First-principles data

Ge<sub>5</sub>Si (space group P2<sub>1</sub>/m); PET-MAD-S 1.6 (machine-learned potential) (remark: without LO-TO splitting); top zone-centre optical mode: 383 cm⁻¹
Ti<sub>4</sub>FeRh (space group P4/mmm); DFT-PBEsol (remark: without LO-TO splitting); top zone-centre optical mode: 346 cm⁻¹
ZnGa<sub>4</sub>As<sub>4</sub>S (space group R3m); MACE-MPA-0 (machine-learned potential) (remark: without LO-TO splitting); top zone-centre optical mode: 318 cm⁻¹
VGa<sub>3</sub> (space group I4/mmm); PET-OMat-S (machine-learned potential) (remark: without LO-TO splitting); top zone-centre optical mode: 240 cm⁻¹
Mg<sub>4</sub>Ga<sub>2</sub>N (space group I4<sub>1</sub>/amd); PET-OMAD-S (machine-learned potential) (remark: without LO-TO splitting); top zone-centre optical mode: 535 cm⁻¹
ordered In<sub>0.2</sub>Ga<sub>0.8</sub>As<sub>0.4</sub>Sb<sub>0.6</sub> (space group I-4m2); DFT-PBEsol (remark: without LO-TO splitting); top zone-centre optical mode: 242 cm⁻¹
SrSn<sub>2</sub>Ge<sub>2</sub> (space group P-3m1); DFT-PBEsol (remark: without LO-TO splitting); top zone-centre optical mode: 174 cm⁻¹
Rh<sub>2</sub>Ga<sub>5</sub> (space group C2/c); PET-OMAD-S (machine-learned potential) (remark: without LO-TO splitting); top zone-centre optical mode: 285 cm⁻¹
YZn<sub>2</sub>Ga<sub>2</sub> (space group P4/nmm); SevenNet-0 (machine-learned potential) (remark: without LO-TO splitting); top zone-centre optical mode: 239 cm⁻¹
Pd<sub>8</sub>As<sub>2</sub>P (space group C2/m); DFT-PBEsol (remark: without LO-TO splitting); top zone-centre optical mode: 316 cm⁻¹
TaPtCuZn (space group F-43m); PET-MAD-S 1.6 (machine-learned potential) (remark: without LO-TO splitting); top zone-centre optical mode: 174 cm⁻¹
VMo<sub>2</sub>B<sub>2</sub> (space group P4/mbm); PET-OMAD-S (machine-learned potential) (remark: without LO-TO splitting); top zone-centre optical mode: 672 cm⁻¹